Calculated properties

formula	space group	method	result
Li₂ScNpCl₈	P2/m	r²SCAN+rVV10	volume magnetization μ_0M 0.16 T
RuIr₃O₈	Immm	r²SCAN	volume magnetization μ_0M 0.048 T; spin polarization at the Fermi level 9 %